Compound  Symmetry  Case  Method  Remark  Result
amorphous Ga-Zn oxide (Ga:Zn = 1:1)  -  interstitial H (charge -1)  DFT-r2SCAN  not checked against measurements; a learned potential made the glass; with the core hole its sign may differ; some sites aren't minima in HSE06; some sites include a lasting rearrangement of the glass; most sites probably have a lower form  scatter (1σ) of the initial-state O 1s binding-energy shift (among 34 sites, each averaged over the O within 4 Å of the defect, relative to the same atoms without it) 0.10 eV
C2H5 adsorbed on (0001)-oriented Ru precovered with ethylbenzene at 1.3 × 10¹⁴ molecules/cm²  -  1.59 nm² cell, PhEt: ethylbenzene  RPBE//rev-vdW-DF2  the same calculation in rev-vdW-DF2 missed its lab check on clean surfaces; the clean surface's cell may differ in width  change in adsorption energy from the clean surface (positive if weaker) 0.26 eV
pyridine adsorbed on Si(111), with one OH on each top Si atom  -  coverage 0.87 per nm², intact  r2SCAN+rVV10  an idealized termination  shortest hydrogen bond (O-H···N, from the surface's H to the acceptor) 1.62 Å
AlN  F-43m  in shear on (111) along [11-2], other stresses relaxed  RPBE  not checked against measurements  engineering shear strain at the peak stress 36.8 %
amorphous InGaZnO4 of low density (4.75 g/cm³)  -  O atom (of a hydroxyl; neighbours Ga at 1.87 Å (which has 4 O), Ga at 1.90 Å (4 O); H at 1.000 Å; 1.0 Å from the defect) at interstitial H (charge +1; as a hydroxyl; nearest metals Ga at 2.5 Å, Ga at 2.5 Å, Zn at 2.6 Å, In at 2.9 Å and In at 3.2 Å), 1 eV broadening, energy scale calibrated to ZnO's measured peak  LAK with a full core hole on r2SCAN geometries  not checked against measurements; a learned potential made the glass; the structure isn't a minimum in HSE06  peak cross-section of the O K-edge absorption (the only peak) 1.59 Mb
an O vacancy with added N near the interface of HfO2/SiO2 on Si(001)  -  0.1 Å into the amorphous SiO2 from interface 1, the upper (001) face of Si against SiO2  DFT-r2SCAN  one site in one model; the same calculation in HSE06 missed its lab check  transition level above valence band of Si (0/-1) 0.23 eV
reaction Hhfac* → hfac* + H* on Al/Cu-terminated η2-CuAl(001) (axes b < c < a)  -  Hhfac: hexafluoroacetylacetone (enol), hfac: hexafluoroacetylacetonate  RPBE//rev-vdW-DF2  the surface itself rearranges  activation barrier from the adsorbed reactant 0.88 eV; energy of the transition state relative to the gas-phase reactant -0.61 eV
reaction Al(C2H5)2(dmap)* → Al(C2H5)(dmap)* + C2H5* on Al-terminated NiAl(100)  -  dmap: 1-dimethylamino-2-propoxide  rev-vdW-DF2  this method missed its lab check; no saddle was found on the path  energy of the proposed path's top above the adsorbed reactant 0.00 eV; energy of the proposed path's top relative to the gas-phase reactant -2.31 eV
diffusion of the pair of substitutional Cl and a vacancy on Si sites along the (211) twin boundary in C11b MoSi2  -  -  DFT-PBEsol  not checked against measurements  segregation energy from the same defect in bulk MoSi2 (negative if bound) -1.83 eV
ZrC  Fm-3m  vacancy-mediated migration of Pt, on Zr's site, paired with a vacancy of Zr  PBEsol on r2SCAN geometries  the same calculation in r2SCAN missed its lab check; a lower path may be missing  activation energy of diffusion at a fixed vacancy concentration 3.07 eV
amorphous 1:4:1 indium-gallium-zinc oxide  -  O atom (bonded to 1 In and 2 Ga; 3.10 Å from the defect) at an O vacancy (charge +2; the missing O was bonded to 2 Ga and 1 Zn; nearest metals Zn at 2.0 Å, Ga at 2.3 Å, Ga at 2.6 Å, In at 3.0 Å and Ga at 3.7 Å)  HSE06 on r2SCAN geometries  such values missed their lab check; a learned potential made the glass; includes a lasting rearrangement of the glass  quadrupole coupling C_Q of ¹⁷O 6.52 MHz
TiN  Fm-3m  diffusion of interstitial Cr  optB86b-vdW on r2SCAN geometries  not checked against measurements  migration barrier (in all three dimensions) 0.56 eV; solution energy at the highest saddle (against bulk Cr) 7.95 eV